Simulation summary

1. gas-phase reaction HfCl4 + SiH(OSiH3)3 → Hf(Si(OSiH3)3)Cl3 + HCl, second reactant: a molecular model of a hydride; surface modeled: silica: ωB97M-V//ωB97X-D3(BJ) (remark: not checked against measurements; the new group bends back onto the metal, which a surface may not allow) Gibbs free energy of reaction at 300 °C and 1 bar 207.6 kJ/mol, Gibbs free energy of reaction at 400 °C and 1 bar 209.1 kJ/mol